Calculated properties

HSE06 predicts that a (100)-oriented intermetallic WCo₂Pt surface (I4̄m2, tetragonal) (7.3-Å-thick slab) has a theoretical band gap of 0.00 eV.
PET-OMat-S (machine-learned potential) gives intermetallic CoPt₃Al₄ (R3, rhombohedral) an aggregate shear-wave velocity VS of 2.606 km s⁻¹ and an elastic Debye temperature θD of 358.4 K.
r²SCAN predicts that gold on the copper site (site 2 of 2) in intermetallic PtCu₃ (I4/mmm, tetragonal) (1 of 24 replaced) has a lattice constant a of 3.734 Å, a unit-cell parameter c of 7.310 Å, an average bond length at the dopant site (12 nearest neighbors) of 2.677 Å and a relative variation of the volume per atom of 1.669 %.
OFR2 gives a neutral oxygen interstitial defect in intermetallic BaCaLa₂Rh (P4/mmm, tetragonal) (30-atom supercell, referenced to the pure elements) (remark: doubtful: it includes the strain energy of another functional's geometry) an E_f of -5.38 eV.
MACE-MPA-0 (machine-learned potential) predicts that Zr₄Ir₄Cu₄AlGa₃ (P4̄3m, cubic) has a cell volume per atom of 15.9 Å3/atom.
SCAN predicts that thallium on the aluminum site in Nb₃Al₂C (niobium aluminum carbide) (P4₁32, cubic) (1 of 8 replaced) has a theoretical energy gap between occupied and unoccupied states of 0.000 eV.
r²SCAN gives a (110)-oriented intermetallic Hf₂CuGa surface (Fm3̄m, cubic) (6.9-Å-thick slab) a density of states within about 0.2 eV of the Fermi energy of 0.944 states/eV per atom.
r²SCAN gives intermetallic ScAgAl (P6̄2c, hexagonal) a formation energy per atom of -0.40 eV atom⁻¹.
r²SCAN gives a (110)-cut slab of intermetallic MgAgBi (approximately 12 Å thick, with Cu on the outermost Ag sites) a density of states within about 0.2 eV of the Fermi energy of 0.100 states/eV per atom.
r²SCAN+rVV10 gives As substituting for O (site 1 of 2) in Sn3O4 (P21/c) (1 in 16) (remark: doubtful: the moment doesn't fit the electron count, so bands are partly filled on this k-mesh) a net μ_spin per cell of 0.852 Bohr magnetons and a maximum local spin moment of 0.177 Bohr magnetons.
PBEsol predicts that GdLuO₃ (gadolinium lutetium oxide) (Pnma, orthorhombic) has a lattice constant a of 5.870 Å, a b-axis lattice constant of 8.227 Å, a unit-cell parameter c of 5.600 Å, a mass density of 9.339 g cm⁻³, an average nearest-neighbor distance of 2.198 Å and a shortest nearest-neighbor distance of 2.168 Å.
MACE-MPA-0 (machine-learned potential) predicts that zinc on the platinum site in intermetallic Pt₂Cu₃ (C2/m, monoclinic) (1 of 12 replaced) has a substitution energy E_sub of -0.60 eV.